r2SCAN+rVV10 shifted to the HSE06 gap gives LiSr2LaTe4 in P2/m a refractive index extrapolated to infinite wavelength of 2.52, an ε_inf of 6.35, a real part of the complex refractive index at 589 nm of 2.82, a Δn (long-wavelength limit) of 0.073, a double refraction for 589 nm light of 0.092 and a lowest photon energy with direct absorption coefficient α_dir ≥ 1 μm⁻¹ of 2.55 eV.